BaSr3Br4I4 [I4mm] | TPSS (remark: doubtful: it includes the strain energy of another functional's geometry) | excess enthalpy over a mechanical mixture of P4/nmm BaBrI and P4/nmm SrBrI 3.649 meV per atom